## diamond cubic Si (Fd3̄m), Au_Si–Oᵢ complex, charge -1, Cs symmetry, atom: the defect's O, with 2 Si as neighbours
r²SCAN results
largest wavenumber from the one-atom partial Hessian (rest of the lattice frozen): 989 cm^-1
ν̃_E (intermediate-stiffness axis, all other atoms fixed): 199 cm^-1
Einstein-oscillator wavenumber ν̃_E for one atom vibrating along its axis of smallest force constant in an otherwise rigid lattice: 149 cm^-1

## surface reaction Co(CH₂CCH₂)(CO)₂_ads → Co(CO)₂_ads + CH₂CCH₂_ads over Co(0001)
optB88-vdW//rev-vdW-DF2 results
remark: the same calculation in rev-vdW-DF2 missed its lab check
activation energy from the adsorbed reactant: 0.37 eV

## the gas-phase dissociative ionization e⁻ + isoprene → CH3C(CH2)CCH2⁺ + H + 2 e⁻, parent molecule: 2-methyl-1,3-butadiene
B2GP-PLYP-D3(BJ)//ωB97X-D3(BJ) results
remark: this method's mean absolute error is over its lab check's limit
Eth (thermochemical, 0 K): 11.43 eV

## gas-phase reaction WCl5 + Si(OH)(OSiH3)3 → W(OSi(OSiH3)3)Cl4 + HCl, second reactant: a molecular model of a lone silanol; surface modeled: silica
ωB97M-V//ωB97X-D3(BJ) results
remark: not checked against measurements; strong spin-orbit coupling is left out
ΔrH(298 K): -58.5 kJ mol⁻¹
Gibbs free energy of reaction at 100 °C and 1 bar: -37.0 kJ mol⁻¹
Gibbs free energy of reaction at 200 °C and 1 bar: -31.2 kJ mol⁻¹
Gibbs free energy of reaction at 300 °C and 1 bar: -25.6 kJ mol⁻¹
Gibbs free energy of reaction at 400 °C and 1 bar: -20.0 kJ mol⁻¹

## amorphous In-Zn-O with In:Zn = 1:3, Zn atom (bonded to 4 O at 1.92 to 2.18 Å), non-defective cell, melt-quench realization 3
r²SCAN with semicore states results
remark: such values missed their lab check; a learned potential made the glass
⁶⁷Zn NQCC (C_Q): 29.3 MHz

## CaPtAl (Pnma), r2SCAN structure, axes b < a < c
r²SCAN with spin–orbit coupling + Boltzmann transport with a constant mean free path results
remark: the same calculation in r2SCAN missed its lab check; the mean Hall coefficient's sign depends on the scattering that is assumed; so anisotropic that a polycrystal's value can lie far from the mean
295 K ordinary Hall coeff. (low field, B along a, − for electrons, + for holes): 2.45 ×10⁻¹⁰ m³/C
ordinary RH (B ∥ b, B → 0, 295 K): -7.01 ×10⁻¹⁰ m³/C
weak-field ordinary Hall constant at 295 K for a c-axis field (positive if hole-like): 2.65 ×10⁻¹⁰ m³/C
orientationally averaged weak-field ordinary Hall coefficient at 295 K: -0.639 ×10⁻¹⁰ m³/C

## (101) surface of α-cristobalite SiO₂ with 4.9 Q³ silanols/nm², band of the skeletal bend at N bonded to two C and Hf (mixed with the skeletal bend at Hf bonded to three N and two O; the lower in wavenumber of 2 such; 2 modes per cell) at the reacting site after the step O-H* + Hf(NEtMe)4 → O-Hf(NEtMe)3* + HNEtMe, in-plane cell area of 1.6 nm²
rev-vdW-DF2 results
remark: not checked against measurements; the product may have lower forms; less sure, as it couples to atoms that were held
infrared band strength per cell for out-of-plane polarisation: 16 km/mol

## gas-phase dissociation Si(OMe)3(OtBu) → Si(OMe)2(OtBu) + OCH3
ωB97M-V//ωB97X-D3(BJ) results
remark: not checked against measurements
bond cleavage energy at 0 K: 5.38 eV

## wurtzite BeO with Mg on 25% of the cation sites, stress-free, one quasi-random Be36Mg12O48 cell
r²SCAN results
remark: not checked against measurements
longitudinal acoustic velocity along c (open circuit): 10.47 km s⁻¹

## InGaZnO₄ in the amorphous state, In atom (bonded to 6 O; 3.79 Å from the defect) at an O vacancy holding one H (charge +1; as H on metal; the missing O was bonded to 3 In and 1 Ga; nearest metals Ga at 1.9 Å, In at 2.2 Å, In at 2.4 Å, In at 2.6 Å and Ga at 3.6 Å)
HSE06 on r²SCAN geometries results
remark: such values missed their lab check, which had only other elements; a learned potential made the glass
QCC C_Q for In-115: 175 MHz

## Cl in place of one Si atom 2.1 Å below the Ru/Si-terminated CsCl-type RuSi(110) surface
rev-vdW-DF2 results
remark: this method missed its lab check on pure metals
Cl_Si defect formation energy with chemical potentials fixed by gas-phase HCl minus ½ H₂ for Cl and the elemental solid for Si: 4.27 eV
energy of segregation from the corresponding site 4.2 Å deep to this site (negative if favorable): -0.38 eV

## N on O's site in a stack of amorphous Al2O3 between W(110) electrodes with 6.2 more O per nm², 1.2 Å from the electrode's outer plane at interface 1, at a site bonded to 1 Al + 3 W, 8.8×10¹³ per cm²
PBEsol results
remark: one site in one model; only its sign was checked against measurements
change in n-type Schottky barrier height, ΔSBH_n (positive with rising EWF): 0.10 eV

## wurtzite Zn₀.₆₇Mg₀.₃₃O:In with 8.33% cation-site substitution and 4.17% of cation sites vacant for charge compensation, relaxed lattice parameters and positions (zero stress), one Zn₂₆Mg₁₆In₄O₄₈ SQS, no configurational averaging
HSE06 results
remark: not checked against measurements
kt²: 32.9 %

## gaseous CrH2, name: chromium dihydride
ωB97M-V//ωB97X-D3(BJ) results
spin multiplicity of the lowest electronic state: 5

## monoclinic ordered Hf₀.₅Zr₀.₅O₂ (Pc), Cu_Hf, polar orthorhombic phase, Hf and Zr in alternate (001) planes, charge +2, spin 3/2, about C1 symmetry, nucleus: Hf with 7 O at 2.04 to 2.21 Å, 3.64 Å from the atom with the most spin
HSE06 results
remark: hardly checked against measurements for such a metal; a lower, rearranged state exists; the isotropic part lacks core polarization
isotropic hyperfine coupling constant of ¹⁷⁷Hf: -9.14 MHz
axial hyperfine constant b of hafnium-177 with A∥ = a + 2b: 0.20 MHz

## non-crystalline Al₂O₃ layer over a non-crystalline InGa₃Zn₂O₈ underlayer, Ga atom (bonded to 1 H at 1.65 Å and 3 O at 1.79 to 1.89 Å; bonded to the added H; 0.6 Å into the amorphous InGa3Zn2O8 from the interface) at an O vacancy with added 2 H (charge +2; 0.9 Å into the amorphous InGa3Zn2O8 from the interface) in a stack
HSE06 ΔSCF results
remark: atoms' shifts narrowly missed their lab check; one small model of the interface; includes a wider rearrangement of the stack
gallium 2p binding energy minus its average over the interior of the amorphous InGa₃Zn₂O₈ lacking the defect: 0.69 eV

## bare Ru(0001) slab, reaction Ru(EtCp)2 → C14H17Ru* + H* (by C-H scission; Ru(EtCp)2 = bis(ethylcyclopentadienyl)ruthenium) at a full inhibitor layer of 1,2,4-triazole (bound by triazole → C2H3N3*; 3.8 per nm²), 1.57 nm² supercell, gas pressure 10 Pa
transition-state theory on optB88-vdW//r²SCAN+rVV10 results
remark: not checked against measurements; an unconfirmed saddle; assumes that the H is carried off; the inhibitors move aside, over an unknown barrier; with estimated vibrations
log10(net TOF / s⁻¹) at 150 °C, without competing reactions: -1.1
log10(net TOF / s⁻¹) at 250 °C, without competing reactions: -1.2
log10(net TOF / s⁻¹) at 350 °C, without competing reactions: -1.2

## amorphous phase of In-Ga-Zn-O with 1:3:2 cation stoichiometry, Ga atom (bonded to 4 O; 3.77 Å from the defect) at an O vacancy holding one H (charge +1; as H on metal; the missing O was bonded to 1 In and 2 Ga; nearest metals Ga at 1.9 Å, Ga at 1.9 Å, In at 2.7 Å, Zn at 3.4 Å and In at 3.5 Å)
HSE06 on r²SCAN geometries results
remark: such values missed their lab check; a learned potential made the glass
⁷¹Ga quadrupolar coupling constant C_Q: 14.7 MHz

## molybdenum replacing one silicon atom in the topmost atomic plane of the cobalt/silicon-terminated (100) surface of CoSi
BEEF-vdW on rescaled rev-vdW-DF2 geometries results
remark: the same calculation in rev-vdW-DF2 missed its lab check on pure metals
energy of segregation from the corresponding site 4.4 Å deep to this site (negative if favorable): -0.14 eV

## uncovered monoclinic WO₃ (001), etch step CH3F(g) → CH3 (on 1 O) + F (on 1 W) (CH3F breaking its C-F bond), surface area of 1.08 nm² per cell
RPBE//r²SCAN+rVV10 results
remark: not checked against measurements
adsorption energy before reaction (negative if bound): 0.01 eV
reaction energy relative to the separated reactants: 0.23 eV

## cubic AlRu (Pm3̄m), surface step running in the [011] direction on the (100) facet with aluminum termination, stoichiometric step of single-layer height, not reconstructed, (5 1̄ 1) vicinal model, terrace width = 10.5 Å, energetically preferred edge termination (PBEsol, midpoint chemical potentials), lowest edge coordination number 6 at Al
r²SCAN+rVV10 on rescaled PBEsol geometries results
remark: this method missed its lab check
step energy per repeat unit along the edge: 1461 meV
step line energy: 346.7 meV/Å

## HfO₂(1̄11) (monoclinic, hydroxylated, terminal OH 2.3/nm², bridging OH 2.3/nm²), band of the torsion of CH3 bonded to Si (one mode per cell) at the reacting site after the step O-H* + SiMe2(NMe2)2 → O-SiMe2(NMe2)* + HNMe2, in-plane cell area of 1.3 nm²
rev-vdW-DF2 results
remark: not checked against measurements; the product may have lower forms; less sure, as it couples to atoms that were held
infrared band strength per cell for out-of-plane polarisation: 0.6 km/mol

## Cu (110) surface, no adsorbates, etch step NF3(g) → F (on 2 Cu) + NF2 (on 2 Cu) (NF3 breaking its N-F bond), surface area of 1.08 nm² per cell
r²SCAN+rVV10 results
zero-point correction to the activation barrier from the adsorbed state: -0.04 eV
ΔZPE‡ (separated reactants → TS): -0.03 eV
ΔZPE_ads (before reaction): 0.01 eV
ZPE(product) − ZPE(separated reactants): -0.05 eV

## activated complex through which HfI₄ and Al(CH₃)₃ exchange ligands in the gas phase to form Hf(CH₃)I₃ and Al(CH₃)₂I, singlet pathway, elementary step 2 of 2
ωB97X-D3(BJ) results
length of the Hf–I bond that is cleaved in the reaction: 3.04 Å
MBO(Hf–I) for the bond broken during the reaction: 0.43
length of the Al–C bond that is cleaved in the reaction: 3.33 Å
MBO(Al–C) for the bond broken during the reaction: 0.06
Hf-C internuclear distance for the bond formed in going from reactants to products: 2.21 Å
Hf-C Mayer bond order (bond formed by the reaction): 1.09

## amorphous In-Ga-O with In:Ga = 1:2, O atom (bonded to 2 In and 1 Ga; 2.68 Å from the defect) at interstitial H (charge -1; as H on metal; nearest metals Ga at 1.5 Å, In at 3.0 Å, In at 3.0 Å, Ga at 3.1 Å and Ga at 3.2 Å)
LAK on r²SCAN geometries results
remark: such values missed their lab check; a learned potential made the glass; usually not the lowest form at this charge
C_Q (e²qQ/h) of ¹⁷O: 5.23 MHz

## Si₂N₂O in the amorphous state, one N2 molecule, most stable site in a single supercell, center 3.21 Å from the nearest unperturbed host atom, shortest guest–host distance d(N–O) = 3.08 Å
rev-vdW-DF2 on r²SCAN+rVV10 geometries results
remark: not checked against measurements; a learned potential made the glass; for the intact gas, which may also react with the glass
energy of solution from the gas phase (negative if energetically favourable): -0.29 eV

## amorphous-like RuO₂ layer on Ru(0001) with 3.8 surface OH per nm² (modelling Ru's native oxide), reaction O-[C3H9Si]* + MoCl5 → O-MoCl4* + [C3H9Si]Cl at a full inhibitor layer of (dimethylamino)trimethylsilane (bound by SiMe3(NMe2) + H* → SiC3H9* + C2H7N; 2.5 per nm²), 1.57 nm² supercell, gas pressure 10 Pa
transition-state theory on optB88-vdW//r²SCAN+rVV10 results
remark: not checked against measurements; from a constrained structure, not a true saddle; its electronic state is in doubt; one patch of a glass that a learned potential made; other bonds change too; with estimated vibrations
Arrhenius activation energy of the reaction from the adsorbed state at 400 °C: 2.07 eV
common logarithm of the forward reaction rate coefficient (per second, from the adsorbed state) at 400 °C: -4.5
log10(k_−1/s⁻¹) for the reverse step at 400 °C: -9.0
log10 of the reactive sticking probability at 400 °C: -16.3

## amorphous Ta₂O₅ film surface with an areal OH density of 4.7/nm², reaction [C2H3O2]* + Ru(tmm)(CO)3 → [C2H3O2]Ru(tmm)(CO)2* + CO (Ru(tmm)(CO)3 = tricarbonyl(trimethylenemethane)ruthenium) at a full inhibitor layer of acetic acid (bound by AcOH + OH* → C2H3O2* + H2O; 3.9 per nm²), 1.27 nm² supercell, gas pressure 10 Pa
transition-state theory on ωB97M-V//r²SCAN+rVV10 results
remark: not checked against measurements; from a constrained structure, not a true saddle; one patch of a glass that a learned potential made; the slab has a lower form; with estimated vibrations
log10(net TOF / s⁻¹) at 150 °C, without competing reactions: -13.6
log10(net TOF / s⁻¹) at 250 °C, without competing reactions: -11.1
log10(net TOF / s⁻¹) at 350 °C, without competing reactions: -9.4

## a Ga dangling bond (backed by three N) near the interface of SiO2 on the polar faces of GaN, 0.7 Å into the GaN from interface 1, the Ga face, (0001), of GaN against SiO2, total charge 0, reaction: Ga• + H2 → Ga-H + H
LC-ωPBE results
remark: one path at one site in one model; the released atom ends up bonded, not free; the reactants have a lower arrangement; not checked against measurements
energy change of the reaction (products minus reactants): -0.07 eV

## clean (001) surface of C54-type TiSi₂, reaction HfCp(NMe2)3 → Hf(NMe2)3* + C5H5* (HfCp(NMe2)3 = (cyclopentadienyl)tris(dimethylamido)hafnium), 1.57 nm² supercell, gas pressure 10 Pa
transition-state theory on rev-vdW-DF2//r²SCAN+rVV10 results
remark: this method missed its lab check on sticking probabilities; a higher saddle may lie on the way; other bonds change too; the adsorbed molecule has a nearly broken bond; the product can fall back, so it assumes a further step that takes 1 s; the slab has a lower form; with estimated vibrations
log10(net TOF / s⁻¹) at 150 °C, without competing reactions: 0.4
log10(net TOF / s⁻¹) at 250 °C, without competing reactions: 0.2
log10(net TOF / s⁻¹) at 350 °C, without competing reactions: -1.0
log10(net TOF / s⁻¹) at 450 °C, without competing reactions: -3.5

## Sc-substituted wurtzite AlN (16.7% cation-site substitution), (0001) film, +3% biaxial strain, one Al₄₀Sc₈N₄₈ SQS
LDA results
remark: the same calculation in r2SCAN+rVV10 missed its lab check
ε∞,⊥: 4.99
ε∞,∥: 5.28

## bare Mo(110), C atom (bonded to 3 H and C; one of 4 alike) of intact adsorbed Si(OEt)4, coverage 0.89 per nm²
r²SCAN ΔSCF on r²SCAN+rVV10 geometries results
remark: its lab check passed, but had no case like this; partly dissociated, with a bond stretched by over 18%; the hole is probably overscreened in this small cell; a charge-transfer final state, so the main line may lie higher
C 1s binding energy (referenced to the Fermi level, calibrated to one measured line): 285.71 eV